Q: What does r2SCAN meta-GGA give for an O atom (bonded to 3 Ga; 2.60 Å from the defect) at an O vacancy with two H 4.2 and 7.2 Å away (charge +2; as one H on metal and a hydroxyl; the missing O was bonded to 3 Ga; the metals nearest to the vacant site are Ga at 1.9 Å, Ga at 2.2 Å, Ga at 2.3 Å, Ga at 3.0 Å and Ga at 3.0 Å) in a-InGaO (In:Ga = 1:5) (remark: such values missed their lab check; a learned potential made the glass)?
A: The ¹⁷O C_Q is 6.10 MHz and the η_Q is 0.31.

Task: estimate the optB86b-vdW result for a parallel GaSe bilayer in AbbA AbbA stacking (4 GPa out-of-plane compression, bottom-to-top site notation, anions capitalized) (remark: not checked against measurements; sensitive to the choice of valence shells).
Answer: relative energy (enthalpy) with respect to AbbA BccB stacking 266.54 meV per unit cell and vdW gap d_vdW (atomic plane to atomic plane) 3.393 Å

Task: estimate the r²SCAN+rVV10 result for Ti-doped antipolar orthorhombic Pbca Hf0.75Zr0.25O2 with 6.25% of the cation sites occupied by Ti (relaxed lattice parameters and positions (zero stress), one Hf23Zr7Ti2O64 SQS, no configurational averaging).
Answer: V per cation 32.73 Å3

Q: What does r2SCAN meta-GGA give for an O atom (bonded to 3 In; 3.80 Å from the defect) at an O vacancy holding two H (charge 0; as two H on metals; the missing O was bonded to 2 In and 1 Ga; nearest metals Ga at 1.9 Å, In at 2.0 Å, In at 2.1 Å, In at 3.4 Å and In at 3.8 Å) in amorphous In-Ga oxide (In:Ga = 2:1) (remark: such values missed their lab check; a learned potential made the glass; the structure isn't a minimum in HSE06; includes a lasting rearrangement of the glass)?
A: The ¹⁷O C_Q is 5.50 MHz and the η_Q is 0.52.

Task: estimate the DD-RSH-CAM result for a W substitutional on In in indium aluminum phosphide InAlP2 in #115.
Answer: emission FWHM at 300 K for hole capture in charge state 0 0.28 eV

Task: estimate the rev-vdW-DF2 result for the elementary step CH3CH2I* → CH3CHI* + H* on the Ir(111) surface precovered by 2.5 Me-amd nm⁻² (1.61 nm² cell, Me-amd: N,N'-dimethylacetamidinate) (remark: this method missed its lab check on clean surfaces' barriers; the clean surface's cell may differ in width).
Answer: ΔE_TS relative to the clean surface (gas-phase reference for both) 0.67 eV

Q: What does r2SCAN meta-GGA give for an O atom (bonded to 4 Zn; 2.71 Å from the defect) at an O vacancy with one H 2.4 Å away (charge -1; as H on metal; the missing O was bonded to 4 Zn; the metals nearest to the vacant site are Zn at 1.6 Å, Zn at 1.6 Å, Zn at 1.8 Å, Zn at 2.3 Å and Zn at 3.2 Å) in a-GaZnO (Ga:Zn = 1:5) (remark: such values missed their lab check; a learned potential made the glass; the structure isn't a minimum in HSE06; it may ionize in a larger cell; metals trap two of the electrons, and in HSE06 such forms are almost never as stable as charge +1)?
A: The ¹⁷O C_Q is 3.44 MHz and the η_Q is 0.67.

Q: What does r2SCAN meta-GGA give for H interstitial in amorphous In-La-O (In:La = 5:1) (charge state q = -1, hydrogen forming 1.83 and 2.12 Å bonds to In and a bond of 2.76 Å to La, with its nearest O at 2.55 Å) (remark: a learned potential made the glass; this method's wavenumbers just missed their lab check)?
A: The highest harmonic vibrational frequency of H is 1463 cm-1 and the net Bader charge of H is -0.48 e.

Q: What does HSE06 hybrid DFT give for N on O's site near the interface of amorphous Al2O3 on amorphous InGaZn4O7 (2.3 Å into the amorphous Al2O3 from interface 1, at a site bonded to 4 Al) (remark: one site in one model; includes a wider rearrangement of the stack; not converged with the cell's size; this method missed its lab check; includes rebonding)?
A: The ΔQ (+4/0) is 25.2 amu^½ Å.

Q: What does r²SCAN with a full core hole give for an O atom (of a hydroxyl; neighbours Ga at 1.88 Å (which has 4 O), In at 2.21 Å (6 O); H at 1.000 Å; 1.0 Å from the defect) at interstitial H (charge +1; as a hydroxyl; nearest metals Ga at 2.3 Å, In at 2.6 Å, Ga at 2.8 Å, Ga at 2.8 Å and Ga at 2.9 Å) in a-In–Ga–Zn–O with cation ratio In:Ga:Zn = 1:2:1 (broadening width 1 eV, energies corrected to reproduce the experimental peak in ZnO) (remark: not checked against measurements; a learned potential made the glass)?
A: The peak absorption cross section at the oxygen K edge (1st peak out of 3) is 0.88 Mb, the X-ray absorption cross-section σ at the 2nd of 3 O K-edge peaks is 1.24 Mb and the O K-edge NEXAFS cross section at the 3rd of 3 maxima is 1.41 Mb.

Q: What does r²SCAN+rVV10 on r²SCAN geometries give for one impact of a neutral 25 eV Kr atom on bare TiN(100) (incident along the normal, aimed at a point 0.1 Å from the highest Ti atom, on a line that passes 0.10 Å from Ti 0.2 Å below the top and 0.10 Å from N 2.2 Å below the top, slab at 0 K, at the moment of the greatest force on the projectile) (remark: not checked against measurements; one trajectory, not a mean)?
A: The P.E. w.r.t. the resting slab and a non-interacting projectile is 11.69 eV.

Task: estimate the r²SCAN+rVV10 result for a free-standing (111) film of 6 cation layers cut from polar orthorhombic (Pca21) ZrO2 (polar axis c, with 1 × (OH⁻ added on the positive face and H⁺ added on the negative face), doped with 2 N for O and 1 O vacancy per 46 Å² cell, dopants in the outermost cation layer at the polarization's negative face) (remark: not checked against measurements; includes a lasting rearrangement of the host).
Answer: shortest distance from O vacancy to N 3.00 Å, shortest N–N distance 3.54 Å and average change in host bond vectors far from the dopant sites 0.01 Å